Calculated properties

crystal  symmetry  method  ΔH_f [eV/atom]
tetragonal ZrOS  P4/nmm  DFT-PBE  -2.48
Ag2PbCu2Pd2O8  Fmmm, #69  DFT-r2SCAN  -0.61
SbSiI6Cl  P-3, #147  r2SCAN+rVV10  -0.50
monoclinic double perovskite Sr2CrSbO6  C2/m, #12  r2SCAN+rVV10  -2.64